Simulation summary

PBEsol run on ordered Sc₀.₈In₀.₂N (space group Immm, orthorhombic), +3% biaxial strain in (001), no Poisson relaxation finished: ΔE vs. the undeformed cell = 30.00 meV per atom, mean in-plane normal stress in the tension-positive convention = 13.37 GPa
r²SCAN+D3(BJ) run on NbMo₃Se₈ (space group Pmm2, orthorhombic), uniaxially strained by -1.5% along [001] finished: maximum first-shell Nb–neighbour separation r_max = 2.570 Å, mean strain normal to the load axis = 0.336 %